Within TASK, oxygen vacancy with incorporated hydrogen near the interface between amorphous Al<sub>2</sub>O<sub>3</sub> and the amorphous InGa<sub>3</sub>Zn<sub>2</sub>O<sub>8</sub> beneath it (0.4 Å into the amorphous Al2O3 from interface 2) (remark: one site in one model; shallow levels aren't counted; the passivant doesn't stay bonded at the defect; includes a wider rearrangement of the stack) is found to have an equilibrium charge state for E<sub>F</sub> = E<sub>VBM</sub> of a-InGa<sub>3</sub>Zn<sub>2</sub>O<sub>8</sub> of 3 e and a stable charge state at the CBM of amorphous InGa<sub>3</sub>Zn<sub>2</sub>O<sub>8</sub> of 1 e.